First-principles data

[r2SCAN with HSE06 band edges] barium tantalum oxide (BaTa₂O₆) [P3̄1m, No. 162], native oxygen interstitial (Oᵢ) (remark: further charges may be stable): zero-phonon line (ZPL) for electron capture at q = 0 = 3.15 eV
[r2SCAN with HSE06 band edges] PbAs₂O₆ [P3̄1m, No. 162], tungsten replacing arsenic (WAs): ZPL position for hole capture by a center of charge 0 = 2.34 eV
[r2SCAN with HSE06 band edges] CsCa(N3)3·H2O [P-1], H vacancy, site 2i at 0.03 0.54 0.31 (remark: further charges may be stable): zero-phonon line (ZPL) for electron capture at q = 0 = 3.03 eV, Franck–Condon relaxation energy on electron trapping by the 0 charge state = 1.25 eV, average phonon energy ⟨ħω⟩ for electron trapping at a defect of charge 0 = 72 meV, classical energy barrier to non-radiative electron capture by the defect in charge state 0 = 0.63 eV, peak emission energy Eem for electron capture at charge 0 (if radiative) = 1.78 eV, luminescence band width at 300 K for capture of an electron by the defect with charge 0 = 0.75 eV
[r2SCAN with HSE06 band edges] Sr3BN3 [P4/mmm], B vacancy: ZPL position for hole capture by a center of charge 0 = 0.83 eV
[HSE06] gallium arsenide (GaAs), gold replacing gallium (AuGa) (remark: further charges may be stable): ZPL position for hole capture by a center of charge -2 = 0.87 eV, Franck–Condon shift for hole capture at charge -2 = 0.13 eV, average vibrational quantum for hole capture by a center of charge -2 = 24 meV, emission maximum assuming radiative hole capture by a center of charge -2 = 0.74 eV, emission bandwidth at 300 K for hole capture by a center of charge -2 = 0.20 eV
[r2SCAN with HSE06 band edges] MgCN₂ [R3̄m, No. 166], cerium replacing magnesium (CeMg): ZPL position for hole capture by a center of charge 0 = 3.71 eV, Franck–Condon shift for hole capture at charge 0 = 1.45 eV, average vibrational quantum for hole capture by a center of charge 0 = 58 meV, lower bound on the Huang–Rhys factor S for hole capture in charge state 0 = 24.9, ΔEb (classical, nonradiative hole capture, q = 0) = 0.88 eV, emission maximum assuming radiative hole capture by a center of charge 0 = 2.26 eV
[r2SCAN with HSE06 band edges] calcium zirconium oxide (Ca₂Zr₃O₈) [C2/m, No. 12], vanadium replacing zirconium, 4h position, fractional coordinates 0, 0.26, 0.5: ZPL position for hole capture by a center of charge 0 = 2.88 eV, Franck–Condon shift for hole capture at charge 0 = 1.10 eV, average vibrational quantum for hole capture by a center of charge 0 = 68 meV, lower bound on the Huang–Rhys factor S for hole capture in charge state 0 = 16.1, ΔEb (classical, nonradiative hole capture, q = 0) = 0.72 eV, emission maximum assuming radiative hole capture by a center of charge 0 = 1.78 eV
[r2SCAN with HSE06 band edges] WO3 [P-421m], interstitial O (remark: The perfect crystal gains by a distortion that a defect or a carrier set off in another calculation, so it is probably unstable at 0 K, and these numbers are for the undistorted form): zero-phonon line (ZPL) for electron capture at q = +2 = 1.25 eV, Franck–Condon relaxation energy on electron trapping by the +2 charge state = 0.84 eV, average phonon energy ⟨ħω⟩ for electron trapping at a defect of charge +2 = 96 meV, classical energy barrier to non-radiative electron capture by the defect in charge state +2 = 0.05 eV
[r2SCAN+rVV10 with HSE06 band edges] PdGeS₃ [C2/m, No. 12], native germanium interstitial (Geᵢ) (remark: further charges may be stable): zero-phonon line (ZPL) for electron capture at q = +1 = 1.16 eV, Franck–Condon relaxation energy on electron trapping by the +1 charge state = 0.22 eV, average phonon energy ⟨ħω⟩ for electron trapping at a defect of charge +1 = 24 meV, peak emission energy Eem for electron capture at charge +1 (if radiative) = 0.94 eV, luminescence band width at 300 K for capture of an electron by the defect with charge +1 = 0.26 eV
[r2SCAN with HSE06 band edges] strontium rhodium tantalum oxide (Sr₂RhTaO₆) [I4/m, No. 87], tungsten replacing tantalum (WTa): ZPL position for hole capture by a center of charge 0 = 2.33 eV, Franck–Condon shift for hole capture at charge 0 = 0.40 eV, average vibrational quantum for hole capture by a center of charge 0 = 59 meV, emission maximum assuming radiative hole capture by a center of charge 0 = 1.93 eV, emission bandwidth at 300 K for hole capture by a center of charge 0 = 0.40 eV
[r2SCAN with HSE06 band edges] aluminum vanadium oxide (AlV₃O₉) [C2/c, No. 15], antisite vanadium on the aluminum sublattice (remark: further charges may be stable): zero-phonon line (ZPL) for electron capture at q = +2 = 2.18 eV, Franck–Condon relaxation energy on electron trapping by the +2 charge state = 0.46 eV, average phonon energy ⟨ħω⟩ for electron trapping at a defect of charge +2 = 103 meV, peak emission energy Eem for electron capture at charge +2 (if radiative) = 1.72 eV, luminescence band width at 300 K for capture of an electron by the defect with charge +2 = 0.52 eV
[r2SCAN with HSE06 band edges] scandium niobium oxide (Sc₁₁Nb₃O₂₄) [P1, No. 1], native oxygen interstitial (Oᵢ): zero-phonon line (ZPL) for electron capture at q = +1 = 3.67 eV, Franck–Condon relaxation energy on electron trapping by the +1 charge state = 0.90 eV, average phonon energy ⟨ħω⟩ for electron trapping at a defect of charge +1 = 69 meV, classical energy barrier to non-radiative electron capture by the defect in charge state +1 = 2.13 eV, peak emission energy Eem for electron capture at charge +1 (if radiative) = 2.77 eV, luminescence band width at 300 K for capture of an electron by the defect with charge +1 = 0.63 eV
[r2SCAN with HSE06 band edges] β-VAgO₃ [Cm, No. 8], native vanadium interstitial: zero-phonon line (ZPL) for electron capture at q = +3 = 1.63 eV, Franck–Condon relaxation energy on electron trapping by the +3 charge state = 0.33 eV, average phonon energy ⟨ħω⟩ for electron trapping at a defect of charge +3 = 76 meV, peak emission energy Eem for electron capture at charge +3 (if radiative) = 1.30 eV, luminescence band width at 300 K for capture of an electron by the defect with charge +3 = 0.39 eV
[r2SCAN with HSE06 band edges] lanthanum tantalum oxide (LaTa₃O₉) [Pnma, No. 62], tungsten replacing tantalum (WTa), 4a (0, 0, 0) (remark: further charges may be stable): ZPL position for hole capture by a center of charge 0 = 3.27 eV
[r2SCAN with HSE06 band edges] Sr₇HfB₆O₁₈ [R3̄, No. 148], antisite strontium on the hafnium sublattice (SrHf) (remark: further charges may be stable): zero-phonon line (ZPL) for electron capture at q = -1 = 4.04 eV, Franck–Condon relaxation energy on electron trapping by the -1 charge state = 1.16 eV, classical energy barrier to non-radiative electron capture by the defect in charge state -1 = 1.78 eV, peak emission energy Eem for electron capture at charge -1 (if radiative) = 2.88 eV
[r2SCAN with HSE06 band edges] silver tantalum oxide (AgTaO₃) [R3̄c, No. 167], tungsten replacing tantalum (WTa) (remark: further charges may be stable): ZPL position for hole capture by a center of charge 0 = 3.01 eV, Franck–Condon shift for hole capture at charge 0 = 0.74 eV, average vibrational quantum for hole capture by a center of charge 0 = 88 meV, lower bound on the Huang–Rhys factor S for hole capture in charge state 0 = 8.4, ΔEb (classical, nonradiative hole capture, q = 0) = 1.74 eV, emission maximum assuming radiative hole capture by a center of charge 0 = 2.27 eV
[r2SCAN with HSE06 band edges] CaB₄S₇ [Pmn2₁, No. 31], native boron interstitial (Bᵢ) (remark: further charges may be stable): zero-phonon line (ZPL) for electron capture at q = 0 = 1.92 eV, Franck–Condon relaxation energy on electron trapping by the 0 charge state = 0.31 eV, average phonon energy ⟨ħω⟩ for electron trapping at a defect of charge 0 = 63 meV, peak emission energy Eem for electron capture at charge 0 (if radiative) = 1.61 eV, luminescence band width at 300 K for capture of an electron by the defect with charge 0 = 0.36 eV
[HSE06] molybdenite (MoS₂) [P6₃/mmc, No. 194], lithium replacing molybdenum (LiMo) (remark: further charges may be stable): ZPL position for hole capture by a center of charge -2 = 0.90 eV, Franck–Condon shift for hole capture at charge -2 = 0.04 eV, emission maximum assuming radiative hole capture by a center of charge -2 = 0.86 eV, emission bandwidth at 300 K for hole capture by a center of charge -2 = 0.11 eV
[r2SCAN with HSE06 band edges] Ba₂NH [R3̄m, No. 166], native nitrogen interstitial (Nᵢ) (remark: further charges may be stable): ZPL position for hole capture by a center of charge -1 = 1.01 eV, Franck–Condon shift for hole capture at charge -1 = 0.53 eV, average vibrational quantum for hole capture by a center of charge -1 = 64 meV, lower bound on the Huang–Rhys factor S for hole capture in charge state -1 = 8.2, ΔEb (classical, nonradiative hole capture, q = -1) = 0.11 eV, emission maximum assuming radiative hole capture by a center of charge -1 = 0.48 eV
[r2SCAN with HSE06 band edges] M'-TaYO₄, native oxygen interstitial (Oᵢ): ZPL position for hole capture by a center of charge -1 = 2.86 eV
[r2SCAN with HSE06 band edges] t-ZrO₂, manganese replacing zirconium (MnZr): ZPL position for hole capture by a center of charge -2 = 3.01 eV, Franck–Condon shift for hole capture at charge -2 = 1.21 eV, average vibrational quantum for hole capture by a center of charge -2 = 46 meV, lower bound on the Huang–Rhys factor S for hole capture in charge state -2 = 26.5, ΔEb (classical, nonradiative hole capture, q = -2) = 0.67 eV, emission maximum assuming radiative hole capture by a center of charge -2 = 1.81 eV
[r2SCAN with HSE06 band edges] alpha-B [R3̄m, No. 166], native boron interstitial (Bᵢ) (remark: further charges may be stable): zero-phonon line (ZPL) for electron capture at q = +1 = 1.05 eV, Franck–Condon relaxation energy on electron trapping by the +1 charge state = 0.22 eV, average phonon energy ⟨ħω⟩ for electron trapping at a defect of charge +1 = 66 meV, peak emission energy Eem for electron capture at charge +1 (if radiative) = 0.83 eV, luminescence band width at 300 K for capture of an electron by the defect with charge +1 = 0.31 eV
[HSE06] tetragonal TiBaO₃ [P4mm, No. 99], native oxygen interstitial (Oᵢ) (remark: further charges may be stable; By its imaginary polar vibration the perfect crystal would distort at 0 K, and these numbers are for the undistorted form): zero-phonon line (ZPL) for electron capture at q = +1 = 2.68 eV, Franck–Condon relaxation energy on electron trapping by the +1 charge state = 1.16 eV, average phonon energy ⟨ħω⟩ for electron trapping at a defect of charge +1 = 111 meV, lower limit of the Huang-Rhys parameter for electron capture at q = +1 = 10.5, classical energy barrier to non-radiative electron capture by the defect in charge state +1 = 0.50 eV, peak emission energy Eem for electron capture at charge +1 (if radiative) = 1.52 eV
[r2SCAN with HSE06 band edges] sellaite (MgF₂), scandium replacing magnesium (ScMg): ZPL position for hole capture by a center of charge 0 = 7.75 eV